Computed values

Calculations on BrCdCsI2 (Pmm2) with HSE06 (remark: doubtful: it includes the strain energy of another functional's geometry) yield a ΔE vs. Pmmm order of 14.84 meV atom⁻¹.

Calculations on Ge2O8SiZr (P2/m) with SevenNet-l3i5 (machine-learned potential) yield a ΔE vs. Pmmm order of -24.72 meV atom⁻¹.

Calculations on MnCo2NiAl4 (Pmmm) (P4/mmm order) with SevenNet-l3i5 (machine-learned potential) yield a ΔE vs. Pmmm order of 3.297 meV atom⁻¹.

With PBE0, we obtain for AlIn2N4Sc (Pmm2) (remark: doubtful: it includes the strain energy of another functional's geometry) a ΔE vs. Pmmm order of -34.31 meV atom⁻¹.

Calculations on H4NaRb3 (Fmm2) with r2SCAN yield a ΔE vs. Pmmm order of -11.32 meV atom⁻¹.

With PBE, we obtain for Pb3SSe2SnTe (Fmmm) (remark: doubtful: it includes the strain energy of another functional's geometry) a ΔE vs. Pmmm order of 5.599 meV atom⁻¹.

Calculations on GeHf3O8 (P2/m) with PBE yield a ΔE vs. Pmmm order of -2.952 meV atom⁻¹.

Calculations on N3NbTi2 (Pmmn) with TPSS (remark: doubtful: it includes the strain energy of another functional's geometry) yield a ΔE vs. Pmmm order of -9.385 meV atom⁻¹.